Within harmonic transition-state theory on optB88-vdW//rev-vdW-DF2, the surface reaction HCHO_ads → HCO_ads + H_ads on Ru(0001) with 11.8 × 10¹⁴ cm⁻² of preadsorbed F (1.02 nm² surface supercell) (remark: the same calculation in rev-vdW-DF2 missed its lab check on clean surfaces' barriers; the barrier may be far too high, as the path may not begin at the reactant's lowest pose; any barrier to entering the layer is left out) is found to have a decadic logarithm of the reactive sticking coefficient at 300 °C in the absence of blocking by the layer of -2.2.
Within harmonic transition-state theory on r2SCAN+rVV10//rev-vdW-DF2, the bond-breaking step MoOCl3* → MoCl3* + oxygen adatom on molybdenum (110) with a preadsorbed CH3 density of 7.1 nm⁻² (1.12 nm² surface supercell) (remark: the same calculation in rev-vdW-DF2 missed its lab check on clean surfaces' barriers; the saddle has no imaginary mode on a rigid slab; the layer rearranges into a higher form than its reference, and a lower one may exist; may be too fast, as any rise to the separated fragments isn't counted; further bonds break past the saddle) is found to have a decadic logarithm of the reactive sticking coefficient at 300 °C in the absence of blocking by the layer of 0.0.
Within harmonic transition-state theory on rev-vdW-DF2, CH3CH2OH(ad) → CH3CHOH(ad) + H(ad) on EtCp/Ir(111) (EtCp precoverage 1.9 × 10¹⁴ cm⁻²) (1.61 nm² surface supercell) (remark: this method missed its lab check on clean surfaces' barriers; any barrier to entering the layer is left out) is found to have a decadic logarithm of the reactive sticking coefficient at 300 °C in the absence of blocking by the layer of -2.7.
Within harmonic transition-state theory on optB88-vdW//rev-vdW-DF2, the surface reaction CH3OH_ads → CH2OH_ads + H_ads on Rh(211) with 5.6 × 10¹⁴ cm⁻² of preadsorbed Cl (1.07 nm² surface supercell) (remark: the same calculation in rev-vdW-DF2 missed its lab check on clean surfaces' barriers; the barrier may be too high, as the path starts above the reactants' lowest state; any barrier to entering the layer is left out) is found to have a decadic logarithm of the reactive sticking coefficient at 300 °C in the absence of blocking by the layer of -3.6.